{"compound": "Cm2WN4", "space_group": "Fddd", "method": "DFT (r2SCAN)", "hole effective mass along c [m₀]": 1.0, "hole effective mass along [100] [m₀]": 1.9, "b-axis hole mass mh,b [m₀]": 6.0}
{"compound": "TlY(CO3)2", "space_group": "C2/c", "method": "DFT (r2SCAN)", "effective mass of holes in a direction inclined at 10° to [101] [m₀]": 1.1, "b-axis hole mass mh,b [m₀]": 2.5, "effective mass of holes in a direction inclined at 3° to [10−1] [m₀]": 15}
{"compound": "Fe2PaWO8", "space_group": "I-4m2", "method": "r2SCAN+U", "m* of holes parallel to the (001) plane [m₀]": 29}
{"compound": "Rb2HPO4", "space_group": "P2_1", "method": "DFT (r2SCAN)", "effective mass of holes at 7° to the a-axis [m₀]": 16}
{"compound": "KAu2F7", "space_group": "C2/c", "method": "DFT (r2SCAN)", "mh at 15° to the (001) plane normal [m₀]": 7.0, "b-axis hole mass mh,b [m₀]": 7.2, "effective mass of holes at 15° to the a-axis [m₀]": 33}
{"compound": "BaPd2S4", "space_group": "P21/m", "method": "DFT (r2SCAN)", "mh at 22° to the (001) plane normal [m₀]": 1.2, "b-axis hole mass mh,b [m₀]": 2.4, "effective mass of holes at 22° to the a-axis [m₀]": 3.3}
{"compound": "Fe2PtCl8", "space_group": "C2/m", "method": "r2SCAN+U+rVV10", "mh at 3° to the (001) plane normal [m₀]": 3.9, "b-axis hole mass mh,b [m₀]": 27, "effective mass of holes at 3° to the a-axis [m₀]": 28}
{"compound": "C7H8N2O4", "space_group": "P-1", "method": "r2SCAN+rVV10", "effective mass of holes at 14° to the a-axis [m₀]": 2.0, "effective mass of holes in a direction inclined at 16° to [1−1−1] [m₀]": 12, "effective mass of holes in a direction inclined at 2° to [01−1] [m₀]": 16}
{"compound": "K3Tl(SeO4)2", "space_group": "P-3m1", "method": "DFT (r2SCAN)", "m* of holes parallel to the (001) plane [m₀]": 2.6, "hole effective mass along c [m₀]": 14}
{"compound": "Tl2CdBr8", "space_group": "C2/m", "method": "r2SCAN+rVV10", "b-axis hole mass mh,b [m₀]": 0.71, "effective mass of holes in a direction inclined at 24° to [101] [m₀]": 7.8, "effective mass of holes in a direction inclined at 16° to [10−1] [m₀]": 8.7}
{"compound": "Li4MgPoO6", "space_group": "C2", "method": "DFT (r2SCAN)", "effective mass of holes in a direction inclined at 5° to [101] [m₀]": 1.3, "b-axis hole mass mh,b [m₀]": 3.4, "effective mass of holes in a direction inclined at 5° to [10−1] [m₀]": 6.1}
{"compound": "RbAmPS4", "space_group": "P2_1/m", "method": "r2SCAN+rVV10", "b-axis hole mass mh,b [m₀]": 1.7}
{"compound": "NiTa2F12", "space_group": "P-1", "method": "r2SCAN+U+rVV10", "effective mass of holes in a direction inclined at 4° to [1−10] [m₀]": 7.5, "mh* along [110] [m₀]": 32}
{"compound": "Li2CuTaS4", "space_group": "Pmn2_1", "method": "DFT (r2SCAN)", "hole effective mass along c [m₀]": 4.6, "hole effective mass along [100] [m₀]": 5.7, "b-axis hole mass mh,b [m₀]": 14}
{"compound": "AgCu3In4Te8", "space_group": "P1", "method": "r2SCAN+rVV10", "effective mass of holes in a direction inclined at 21° to [11−1] [m₀]": 0.50, "effective mass of holes in a direction inclined at 27° to [1−10] [m₀]": 0.52, "effective mass of holes in a direction inclined at 10° to [011] [m₀]": 0.55}
{"compound": "SrCa7Mn6Al2O20", "space_group": "P1", "method": "r2SCAN+U", "mh* (12° from b) [m₀]": 1.2, "mh at 12° to the (001) plane normal [m₀]": 3.1, "mh* (3° from a*) [m₀]": 10}
{"compound": "PrSiP3", "space_group": "Pna21", "method": "DFT (r2SCAN)", "hole effective mass along [100] [m₀]": 0.37, "hole effective mass along c [m₀]": 0.79, "b-axis hole mass mh,b [m₀]": 1.2}
{"compound": "Tl3La(BO3)4", "space_group": "R32", "method": "DFT (r2SCAN)", "m* of holes parallel to the (001) plane [m₀]": 2.3, "hole effective mass along c [m₀]": 6.0}
{"compound": "K2TlAlO4", "space_group": "I-4", "method": "DFT (r2SCAN)", "m* of holes parallel to the (001) plane [m₀]": 9.9, "hole effective mass along c [m₀]": 26}
{"compound": "NiNCl2", "space_group": "C2/m", "method": "r2SCAN+U+rVV10", "hole effective mass along c [m₀]": 1.5, "b-axis hole mass mh,b [m₀]": 1.7}
{"compound": "NdCoB5O10", "space_group": "P2_1/c", "method": "r2SCAN+U", "b-axis hole mass mh,b [m₀]": 22, "mh at 8° to [001] [m₀]": 28}
{"compound": "BaYAuSe2S", "space_group": "Cmcm", "method": "r2SCAN+rVV10", "hole effective mass along [100] [m₀]": 0.28, "b-axis hole mass mh,b [m₀]": 1.0, "hole effective mass along c [m₀]": 1.2}
{"compound": "C11H7O3Re", "space_group": "P-1", "method": "r2SCAN+rVV10", "effective mass of holes in a direction inclined at 5° to [01−1] [m₀]": 2.8, "effective mass of holes in a direction inclined at 27° to [011] [m₀]": 11}
{"compound": "Ba4PtRe2O12", "space_group": "C2/m", "method": "DFT (r2SCAN)", "b-axis hole mass mh,b [m₀]": 1.1, "mh at 3° to [001] [m₀]": 30}